First-principles data

According to OFR2, AgInSeTe (I212121) has a ΔE_f of -0.37 eV/atom.

At the AM05 level, In8P4As3Sb (P3m1) shows a ΔE_f of -0.17 eV/atom.

At the PET-MAD-S 1.6 (machine-learned potential) level, CdF6Rb2 (Fm-3m) shows a ΔE_f of -2.12 eV/atom.

According to optB88-vdW, Hf3S2Se3Te (P3m1) (-0.8% biaxial strain in the (0001) plane) has a mean density of states in a window of roughly ±0.2 eV centred on E_F of 0.184 states/eV per atom.

According to SevenNet-l3i5 (machine-learned potential), AuCuGa2Se4 (I-4) has a ΔE_f of -0.39 eV/atom.

At the PET-OMat-S (machine-learned potential) level, AsNiTi (P63/mmc) (same cell size and shape as HfNiAs) shows a lowest q = 0 optical phonon frequency ν_opt (minus sign if imaginary) of 25.94 cm⁻¹.

At the r2SCAN-L level, YTiIrZn (F-43m) shows a mean density of states in a window of roughly ±0.2 eV centred on E_F of 0.742 states/eV per atom and a mean Fermi speed of 2.738 10⁵ m/s.

According to rSCAN, Mg2Si2PSbAs2 (C2) has a calculated bandgap energy of 1.26 eV.